{"compound": "reaction of SiH2Cl2 with HCl to form SiHCl3 and H2 in the gas phase", "method": "PW6B95-D3(BJ)//ωB97X-D3(BJ)", "enthalpy change of the reaction at 298 K [kJ/mol]": -83.5}
{"compound": "gas-phase reaction HiPr-amd → CH3CH(CH3)NHC(CH3)NCHCH3 + CH3", "system": "HiPr-amd: N,N'-diisopropylacetamidine", "method": "r²SCAN+rVV10//PBE0-D3(BJ)", "remark": "not checked against measurements", "reaction enthalpy ΔrH at T = 298 K [kJ/mol]": 274.7}
{"compound": "gas-phase reaction BH2N(C(CH3)(NCH(CH3)2))(CH(CH3)2) → BH2N(C(CH3)(NCHCH3))(CH(CH3)2) + CH3", "method": "ωB97M-V//PBE0-D3(BJ)", "remark": "not checked against measurements", "reaction enthalpy ΔrH at T = 298 K [kJ/mol]": 324.5}
{"compound": "gas-phase ligand exchange Ir(C2H4)2Cp + AlCl3 → Ir(C2H4)2Cl + AlCpCl2", "method": "r²SCAN-D4//ωB97X-D3(BJ)", "remark": "not checked against measurements", "enthalpy change of the reaction at 298 K [kJ/mol]": 154.3}
{"compound": "gas-phase abstraction pathway from ZnCl2 + SiCl3 to ZnCl + SiCl4", "method": "PBE0-D3(BJ)//ωB97X-D3(BJ)", "enthalpy change of the reaction at 298 K [kJ/mol]": -27.7}
{"compound": "gas-phase oxidative addition Ir(MeCp) + Si2H6 → Ir(MeCp)(SiH3)2", "method": "PBE0-D3(BJ)//ωB97X-D3(BJ)", "remark": "the same calculation in ωB97M-V missed its lab check on transition metals' reaction enthalpies; strong spin-orbit coupling is left out", "enthalpy change of the reaction at 298 K [kJ/mol]": -355.1}
{"compound": "gas-phase reaction Mo(PhEt)2 → Mo(PhEt) + PhEt", "system": "PhEt: ethylbenzene", "method": "rev-vdW-DF2//PBE0-D3(BJ)", "remark": "not checked against measurements", "reaction enthalpy ΔrH at T = 298 K [kJ/mol]": 357.4}
{"compound": "gas-phase reaction MoOF4 + SiCl(OSiH3)3 → MoOClF3 + SiF(OSiH3)3", "system": "second reactant: a molecular model of a chloride; surface modeled: silica", "method": "r²SCAN-D4//ωB97X-D3(BJ)", "remark": "not checked against measurements", "enthalpy change of the reaction at 298 K [kJ/mol]": -31.7}
{"compound": "gas-phase reaction Ru(acac)2(CO)2 → Ru(acac)(CO)2 + acac", "system": "acac: acetylacetonate", "method": "r²SCAN-D4//PBE0-D3(BJ)", "remark": "not checked against measurements", "reaction enthalpy ΔrH at T = 298 K [kJ/mol]": 317.5}
{"compound": "reaction of WF6 with H2O2 to form W(OOH)F5 and HF in the gas phase", "method": "ωB97M-V//ωB97X-D3(BJ)", "remark": "this method missed its lab check on transition metals' reaction enthalpies", "enthalpy change of the reaction at 298 K [kJ/mol]": 22.3, "ΔrG(100 °C, 1 bar) [kJ/mol]": 26.4, "ΔrG(200 °C, 1 bar) [kJ/mol]": 27.4, "ΔrG(300 °C, 1 bar) [kJ/mol]": 28.2, "ΔrG(400 °C, 1 bar) [kJ/mol]": 28.9}
{"compound": "the gas-phase reaction Cd(OiPr)2 → CdH(OiPr) + Me2CO", "method": "ωB97M(2)//PBE0-D3(BJ)", "remark": "not checked against measurements", "reaction enthalpy ΔHr at T = 298 K [kJ/mol]": 42.2}
{"compound": "gas-phase reaction HfI4 + Si(NH2)4 → Hf(NHSi(NH2)3)I3 + HI", "system": "second reactant: a molecular model of an amino group; surface modeled: silicon nitride", "method": "PBE0-D3(BJ)//ωB97X-D3(BJ)", "remark": "not checked against measurements; the pair has a much lower bound form, so the molecule may stay on the site instead; the new group bends back onto the metal, which a surface may not allow", "enthalpy change of the reaction at 298 K [kJ/mol]": -20.6}
{"compound": "the gas-phase reaction Si(CH3)3(N(CH3)2) → Si(CH2)(CH3)(N(CH3)2) + CH4", "method": "CCSD(T)//PBE0-D3(BJ)", "remark": "not checked against measurements", "reaction enthalpy ΔrH at T = 298 K [kJ/mol]": 197.6}
{"compound": "gas-phase reaction AlH2Cp → AlHCp + H", "method": "PBE0-D3(BJ)", "remark": "not checked against measurements", "reaction enthalpy ΔrH at T = 298 K [kJ/mol]": 312.6, "ΔS at 298 K and 1 bar [J/(mol K)]": 113}
{"compound": "gas-phase ligand exchange Cu(iPr-amd) + AlCl3 → CuCl + Al(iPr-amd)Cl2", "system": "iPr-amd: N,N'-diisopropylacetamidinate", "method": "PW6B95-D3(BJ)//ωB97X-D3(BJ)", "remark": "not checked against measurements", "enthalpy change of the reaction at 298 K [kJ/mol]": -148.6}
{"compound": "formation of Ru(SiH2Cl)Cl(CO)4 from Ru(CO)4 and SiH2Cl2 by gas-phase oxidative addition", "method": "PW6B95-D3(BJ)//ωB97X-D3(BJ)", "remark": "the same calculation in ωB97M-V missed its lab check on transition metals' reaction enthalpies", "enthalpy change of the reaction at 298 K [kJ/mol]": -83.0}
{"compound": "gas-phase oxidative addition Rh(C2H4)2(acac) + H2O → RhH(C2H4)2(acac)(OH)", "system": "acac: acetylacetonate", "method": "r²SCAN-D4//ωB97X-D3(BJ)", "remark": "the same calculation in ωB97M-V missed its lab check on transition metals' reaction enthalpies", "enthalpy change of the reaction at 298 K [kJ/mol]": 94.6}
{"compound": "gas-phase reaction Sb(OtBu)3 + H2O → Sb(OH)(OtBu)2 + tBuOH", "method": "r²SCAN-D4//PBE0-D3(BJ)", "remark": "not checked against measurements", "reaction enthalpy ΔHr at T = 298 K [kJ/mol]": -0.3}
{"compound": "gas-phase protolysis Al(CH3CH(CH3)O)(CH3)2 + HI → Al(CH3)2I + CH3CH(CH3)OH", "method": "ωB97M-V//ωB97X-D3(BJ)", "enthalpy change of the reaction at 298 K [kJ/mol]": -12.3, "ΔrG(100 °C, 1 bar) [kJ/mol]": -20.0, "ΔrG(200 °C, 1 bar) [kJ/mol]": -22.8, "ΔrG(300 °C, 1 bar) [kJ/mol]": -25.5, "ΔrG(400 °C, 1 bar) [kJ/mol]": -28.3}
{"compound": "gas-phase reaction AlH2(nPr) → AlH + C3H8", "method": "CCSD(T)//PBE0-D3(BJ)", "remark": "not checked against measurements", "reaction enthalpy ΔHr at T = 298 K [kJ/mol]": 99.6}
{"compound": "gas-phase oxidative addition MoCp2 + NH3 → MoH(NH2)Cp2", "method": "r²SCAN-D4//ωB97X-D3(BJ)", "remark": "the same calculation in ωB97M-V missed its lab check on transition metals' reaction enthalpies", "enthalpy change of the reaction at 298 K [kJ/mol]": -52.8}
{"compound": "gas-phase reaction CH2CCHC(CH2)OH → CH2CCHCCH + H2O", "method": "RPBE//PBE0-D3(BJ)", "remark": "not checked against measurements", "reaction enthalpy ΔrH at T = 298 K [kJ/mol]": 115.5}
{"compound": "gas-phase reaction Si3H8 → Si2H6 + SiH2", "method": "ωB97M(2)//PBE0-D3(BJ)", "remark": "not checked against measurements", "reaction enthalpy ΔrH at T = 298 K [kJ/mol]": 227.5}
{"compound": "the gas-phase reaction Zn(C2H5)I → ZnHI + C2H4", "method": "optB88-vdW//PBE0-D3(BJ)", "remark": "not checked against measurements", "reaction enthalpy ΔrH at T = 298 K [kJ/mol]": 101.3}
{"compound": "gas-phase reaction Si(OCH3)3(CH2CH2CH3) + Si(OH)2(OSiH3)2 → Si(OCH3)2(CH2CH2CH3)(OSi(OH)(OSiH3)2) + CH3OH", "system": "second reactant: a molecular model of a geminal silanol; surface modeled: silica", "method": "PW6B95-D3(BJ)//ωB97X-D3(BJ)", "remark": "not checked against measurements", "enthalpy change of the reaction at 298 K [kJ/mol]": -41.4}
{"compound": "gas-phase reaction SiH3Me + NH3 → SiH3(NH2) + CH4", "method": "ωB97M-V//PBE0-D3(BJ)", "reaction enthalpy ΔHr at T = 298 K [kJ/mol]": -46.8, "ΔG (298 K, 1 bar) [kJ/mol]": -48, "ΔG (500 K, 1 bar) [kJ/mol]": -48, "ΔG (700 K, 1 bar) [kJ/mol]": -48}
{"compound": "gas-phase ligand exchange WH2Cp2 + Al(CH3)3 → WH2(CH3)Cp + Al(CH3)2Cp", "method": "PW6B95-D3(BJ)//ωB97X-D3(BJ)", "remark": "not checked against measurements", "enthalpy change of the reaction at 298 K [kJ/mol]": 221.9}
{"compound": "gas-phase reaction BCl3 + NH3 → BCl2(NH2) + HCl", "method": "r²SCAN-D4//PBE0-D3(BJ)", "remark": "not checked against measurements", "reaction enthalpy ΔHr at T = 298 K [kJ/mol]": -50.5}
{"compound": "gas-phase reaction Hf(CH3O)(MeCp)2(CH3) + SiH3NHSiH3 → Hf(N(SiH3)2)(CH3O)(MeCp)(CH3) + MeCpH", "system": "second reactant: a molecular model of an imide bridge; surface modeled: silicon nitride; MeCpH: 1-methylcyclopentadiene", "method": "ωB97M-V//ωB97X-D3(BJ)", "remark": "not checked against measurements", "enthalpy change of the reaction at 298 K [kJ/mol]": 43.3, "ΔrG(100 °C, 1 bar) [kJ/mol]": 33.3, "ΔrG(200 °C, 1 bar) [kJ/mol]": 31.0, "ΔrG(300 °C, 1 bar) [kJ/mol]": 28.7, "ΔrG(400 °C, 1 bar) [kJ/mol]": 26.5}
{"compound": "gas-phase reaction Hdmpd → CH3C(CH3)CHCCH2 + CH3", "system": "Hdmpd: 2,4-dimethyl-1,3-pentadiene, dmpd: 2,4-dimethylpentadienyl", "method": "CCSD(T)//PBE0-D3(BJ)", "reaction enthalpy ΔrH at T = 298 K [kJ/mol]": 366.7}
{"compound": "the gas-phase reaction ZnBr2 + HF → ZnFBr + HBr", "method": "CCSD(T)//PBE0-D3(BJ)", "remark": "not checked against measurements", "reaction enthalpy ΔHr at T = 298 K [kJ/mol]": 76.8}
{"compound": "gas-phase reaction As(NEt2)3 → AsH(NEt2)2 + EtN=CHMe", "method": "ωB97M-V//PBE0-D3(BJ)", "remark": "not checked against measurements", "reaction enthalpy ΔHr at T = 298 K [kJ/mol]": 78.9, "ΔG (298 K, 1 bar) [kJ/mol]": 18, "ΔG (500 K, 1 bar) [kJ/mol]": -25, "ΔG (700 K, 1 bar) [kJ/mol]": -68}